Simulation summary

zinc-blende indium phosphide, Si_In-O_P associate, charge +1, spin 1/2, about Cs symmetry, nucleus: Si with 1 O at 1.62 Å and 3 P at 2.30 to 2.37 Å, part of the defect, 4.22 Å from the atom with the most spin; DD-PBE0 on HSE06 geometries (remark: this charge is never the stable one; the isotropic part lacks core polarization); isotropic ²⁹Si hyperfine parameter A_iso: -16.2 MHz; ²⁹Si anisotropic HFCC A_aniso (A∥ = A_iso + 2A_aniso): -2.18 MHz
molybdenum monocarbide [P6̄m2], migration of the Re interstitial; r²SCAN; Bader atomic charge of rhenium in the transition-state configuration: 0.15 e; μ(Re) at the transition state: 0 Bohr magnetons; relaxation volume ΔV_rel at the transition state: 24.8 Å^3; d_min(Re-C) at the TS: 1.95 angstrom; d_min(Re-Mo) at the TS: 2.38 angstrom
SiH₂F adsorbed at the Si-terminated ZrSi₂(021) surface, indexed with c < a < b; rev-vdW-DF2; net Bader charge of the adsorbate: -0.26 e; work function shift on adsorption at 1 adsorbate per 0.92 nm²: -0.02 eV; maximum harmonic vibrational wavenumber of the adsorbate: 2171 cm^-1
gaseous Zn2(C9H18NO)2(Et)2 in the saturated vapor over solid Zn2(C9H18NO)2(Et)2 (C9H18NO has SMILES CC1(C)CCCC(C)(C)N1[O-]), molecular crystal, space group P-1, 1 formula unit per primitive cell, an ordered model of a disordered crystal; rev-vdW-DF2 (remark: this method missed its lab check on differences between like compounds; melting and decomposition are ignored; this method overstates metal-organics' vapor pressures, on average over tenfold; this functional's sublimation energies depend on the pseudopotentials); mole fraction x at the 1 Torr vapor-pressure temperature: 0.38
clean (101̄0) surface of GaN following HBr adsorption to a coverage of 9.1 molecules/nm², reaction HBr(g) → HBr(surface, split or whole), 0.99 nm² cell; rev-vdW-DF2//r2SCAN+rVV10 (remark: not checked against measurements; a rebuilt layer, which a real surface needn't reach); mean energy of reaction for building up this coverage from zero: -2.07 eV; incremental reaction energy, averaged from 6.1 per nm² up to this coverage: -0.76 eV
α-cristobalite SiO₂(101) with a single-silanol density of 4.9 nm⁻², reaction O-H* + GaCl3 → O-GaCl2* + HCl (first ligand exchange), 1.63 nm² cell; RPBE//r2SCAN+rVV10 (remark: not checked against measurements); initial-state adsorption energy ΔE_ads (negative if energetically favourable): -0.44 eV; reaction energy from separated reactants to separated products: 0.20 eV; relative energy of the adsorbed product state before desorption (separated reactants = 0): 0.20 eV; energy cost of releasing the product molecule from the surface into the gas phase: 0.00 eV
AbA BcB-stacked Janus bilayer MoSSe (S-Mo-Se/Se-Mo-S), at +4% biaxial strain, sites lettered from the bottom, anions in capitals; HSE06 on r2SCAN+rVV10 geometries (remark: not checked against measurements); Ev(Γ) vs. top-surface vacuum level: -6.081 eV; VBM weight on layer 1 from the bottom: 43 %; VBM weight on layer 2 from the bottom: 57 %; K-valley conduction band edge Ec relative to the vacuum level on the upper side: -5.104 eV; CBM weight on layer 1 from the bottom: 100 %; CBM weight on layer 2 from the bottom: 0.00 %
SiCl adsorbed on Si/Ti-terminated Ti₅Si₃(0001), 1.44 nm² cell; rev-vdW-DF2 (remark: at best metastable in rev-vdW-DF2; lies above a mixture of thinner and denser layers in rev-vdW-DF2); surface work function at 4.2 adsorbates/nm²: 5.12 eV; layer-averaged Bader charge of the adsorbates at a surface density of 4.2 nm⁻²: -0.55 e
O-vacancy defect near the interface of an amorphous ZrO₂ film on amorphous SiO₂, 1.4 Å into the amorphous SiO2 from interface 2, at a site bonded to 2 Si + 1 Zr, Fermi level at the VBM of amorphous ZrO2, against O2 molecules; HISS (remark: one site in one model; not checked against measurements); formation energy, charge state +2: -2.53 eV; formation energy, charge state +1: 2.29 eV; formation energy, charge state 0: 6.04 eV
vacant O site with 2 N occupying 2 adjacent O sites, near the amorphous Al₂O₃/amorphous SiO₂ interface, 1.2 Å into the amorphous Al2O3 from interface 1; TASK (remark: one site in one model; the glass itself may hold the carrier; includes a wider rearrangement of the stack; the same calculation in HSE06 missed its lab check); (+1/0) charge transition level above the VBM of amorphous Al₂O₃: 0.03 eV
a free-standing (-111) film of 6 cation layers cut from monoclinic (P21/c) ZrO2, with 2 H2O taken up on each face, doped with 1 Ti for Zr per 44 Å² cell, dopants in the outermost cation layer; r2SCAN+rVV10 (remark: not checked against measurements); avg. effective CN of Ti: 4.7; average Ti bond length: 1.913 angstrom; average atoms-in-molecules (AIM) charge on titanium: 2.30 e; average bond vector change in regions remote from the dopants: 0.01 angstrom
wurtzite-structure GaN containing 12.5 at.% strontium and 12.5 at.% zirconium relative to total cations, stress-free, one quasi-random Ga36Sr6Zr6N48 cell, lowest unconstrained path found for polarization reversal in 48 formula units; r2SCAN+rVV10 (remark: not checked against measurements); barrier height for polarization switching: 68.3 meV per formula unit